First-principles data

[r2SCAN+rVV10] bare Cu(111), RuO4 adsorbed on a full inhibitor layer of octylphosphonic acid (bound by OctPO3H2 → PC8H18O3* + ½ H2; 5.4 per nm²), 1.48 nm² cell (remark: not checked against measurements): molecular adsorption energy (negative if bound) = -0.50 eV
[HSE06-D3(BJ)//r2SCAN+rVV10] amorphous SiO2 with 4.1 OH per nm², carrying the product of O-H* + Mo(MeCp)(CO)2(NO) → O-Mo(CO)2(NO)* + MeCpH, H2 adsorbed, 1.45 nm² cell (remark: not checked against measurements; one patch of a glass that a learned potential made; the slab has a lower form): molecular adsorption energy (negative if bound) = -0.32 eV
[ωB97M-V//r2SCAN+rVV10] GaN(0001), with OH on three in four of the top Ga atoms and H2O on the rest, MoO2Cl2 adsorbed, 1.05 nm² cell (remark: not checked against measurements; includes a rearrangement of the surface; the polar slab has an unscreened field; the slab has a lower form): molecular adsorption energy (negative if bound) = -1.47 eV
[optB88-vdW//r2SCAN+rVV10] bare NiSi(010), in the setting Pnma, whose b is the shortest axis, MoCl5 adsorbed on a full inhibitor layer of (dimethylamino)trimethylsilane (bound by SiMe3(NMe2) → SiC5H14N* + ½ H2; 0.9 per nm²), 1.13 nm² cell (remark: not checked against measurements; includes a rearrangement of the surface; the slab has a lower form): molecular adsorption energy (negative if bound) = -3.49 eV
[r2SCAN+rVV10] bare TiN(100), (1,3-cyclohexadiene)(p-cymene)ruthenium adsorbed, 1.16 nm² cell (remark: not checked against measurements; crowded by its periodic images; the adsorbed molecule has a nearly broken bond): molecular adsorption energy (negative if bound) = -1.50 eV
[r2SCAN+rVV10] amorphous HfO2 surface bearing 6.7 OH groups per nm², trichloro(cyclopentadienyl)hafnium adsorbed on a full inhibitor layer of aniline (bound by aniline + OH* → C6H6N* + H2O; 4.2 per nm²), less one molecule per cell,, 1.19 nm² surface unit cell (remark: not checked against measurements; one patch of a glass that a learned potential made): molecular adsorption energy (negative if bound) = -0.79 eV
[r2SCAN+rVV10] (110) face of tungsten with a half monolayer of atomic oxygen adsorbed in threefold hollow positions (2×1 periodicity), tricarbonyl(trimethylenemethane)ruthenium adsorbed, 1.13 nm² surface unit cell (remark: not checked against measurements; a bond of the adsorbed molecule is much longer than in the gas; a lower, reacted state exists): molecular adsorption energy (negative if bound) = -1.16 eV
[RPBE//r2SCAN+rVV10] clean ruthenium (0001) surface, H2O adsorbed on a full inhibitor layer of butanoic acid (bound by nPrCOOH → C4H7O2* + ½ H2; 6.3 per nm²), 1.57 nm² surface unit cell (remark: r2SCAN+rVV10 missed its lab check on layers' densities and losses; includes a rearrangement of the surface): molecular adsorption energy (negative if bound) = -0.05 eV
[RPBE//r2SCAN+rVV10] clean cobalt (0001) surface, dimethylbis(methylcyclopentadienyl)hafnium adsorbed, 1.47 nm² surface unit cell (remark: not checked against measurements): molecular adsorption energy (negative if bound) = 1.66 eV
[HSE06-D3(BJ)//r2SCAN+rVV10] hydroxylated rutile-type SnO2(110) with 4.7 μ1-OH and 4.7 μ2-OH per nm², MoCl5 adsorbed, 1.29 nm² surface unit cell (remark: not checked against measurements; includes a surface proton's move; sensitive to the slab's thickness): molecular adsorption energy (negative if bound) = -2.31 eV
[optB88-vdW//r2SCAN+rVV10] Si(110), with one H on each top Si atom, tetrakis(ethylmethylamido)hafnium adsorbed, 1.25 nm² cell (remark: not checked against measurements; crowded by its periodic images): molecular adsorption energy (negative if bound) = -1.04 eV
[rev-vdW-DF2//r2SCAN+rVV10] amorphous Si3N4, surface groups: 4.3 NH2/nm² + 4.3 NH/nm², triisobutylaluminium adsorbed, 2.33 nm² surface unit cell (remark: not checked against measurements; one patch of a glass that a learned potential made; the slab has a lower form): molecular adsorption energy (negative if bound) = -1.78 eV
[HSE06-D3(BJ)//r2SCAN+rVV10] amorphous Al2O3 with a surface F density of 7.2 nm⁻², bis(ethylcyclopentadienyl)ruthenium adsorbed on a full inhibitor layer of (dimethylamino)trimethylsilane (bound by SiMe3(NMe2) → SiMe3(NMe2)*; 0.9 per nm²), 1.11 nm² surface unit cell (remark: not checked against measurements; crowded by its periodic images; one patch of a glass that a learned potential made; the slab has a lower form): molecular adsorption energy (negative if bound) = -1.17 eV
[r2SCAN+rVV10] clean molybdenum (110) surface, (tert-butylimido)tris(dimethylamido)tantalum adsorbed on a full inhibitor layer of aniline (bound by aniline → C6H6N* + ½ H2; 2.6 per nm²), less one molecule per cell,, 1.54 nm² surface unit cell (remark: not checked against measurements; its electronic state is in doubt): molecular adsorption energy (negative if bound) = -1.16 eV
[r2SCAN+rVV10] wurtzite-type CoO(0001) surface with a bridging OH coverage of 5.7 nm⁻² (model of the native oxide of Co), tricarbonyl(trimethylenemethane)ruthenium adsorbed on a full inhibitor layer of butylphosphonic acid (bound by BuPO3H2 → PC4H10O3* + H*; 2.8 per nm²), less one molecule per cell,, 1.40 nm² surface unit cell (remark: not checked against measurements): molecular adsorption energy (negative if bound) = -0.97 eV
[r2SCAN+rVV10] amorphous InGaZnO4 surface bearing 6.9 OH groups per nm², MoF6 adsorbed, 1.16 nm² surface unit cell (remark: not checked against measurements; a lower, reacted state exists; includes a rearrangement of the surface; one patch of a glass that a learned potential made; the slab has a lower form): molecular adsorption energy (negative if bound) = -2.34 eV
[rev-vdW-DF2//r2SCAN+rVV10] bare C54-TiSi2(001) slab, H2O adsorbed on a full inhibitor layer of aniline (bound by aniline → C6H6N* + H*; 4.5 per nm²), 1.57 nm² surface unit cell (remark: r2SCAN+rVV10 missed its lab check on layers' densities and losses; the slab has a lower form): molecular adsorption energy (negative if bound) = -0.74 eV
[optB88-vdW//r2SCAN+rVV10] bare Pt(111), H2O adsorbed on a full inhibitor layer of butanal (bound by butanal → C4H7O* + ½ H2; 5.4 per nm²), 1.67 nm² cell (remark: r2SCAN+rVV10 missed its lab check on layers' densities and losses): molecular adsorption energy (negative if bound) = -0.10 eV